r2SCAN+rVV10 gives the band of the Si-O stretch of O bonded to Mo and Si (mixed with the Mo-O stretch of O bonded to Mo and Si; one mode per cell) at the reacting site after the step O-MoCl4* + H2S → O-MoCl3(SH)* + HCl (earlier: MoCl5 binds at O-H and loses Cl as HCl) on SiO2(101) (α-cristobalite, 4.9 single silanols/nm²) (1.6 nm² cell) (remark: the product may have lower forms) a mean length of the stretching bonds of 1.664 Å, a Cartesian force constant between the bond's two atoms (along the bond) of 15.5 eV/Å² and a share of the named motion in the band of 50 %. DFT-PBEsol predicts that the band of the symmetric C-H stretch of CH3 bonded to C (one mode per cell) at the reacting site after the step ZnEt2 → ZnEt* + Et* on Ru(0001)-(2×2)-O (hcp hollow, 1/4 ML) (1.0 nm² cell) (remark: the product may have lower forms) has a mean length of the stretching bonds of 1.105 Å. rev-vdW-DF2 gives the band of the Hf-N stretch of N bonded to two C and Hf (mixed with the symmetric Hf-C stretch of CH bonded to two C and Hf; the lower in wavenumber of 2 such; one mode per cell) at the reacting site after the step HfCp(NMe2)3 → Hf(C5H5)(NMe2)2* + NMe2* on clean p(2×2)-reconstructed Si(100) surface with asymmetric dimers (1.2 nm² cell) (remark: the product may have lower forms) a mean length of the stretching bonds of 2.032 Å.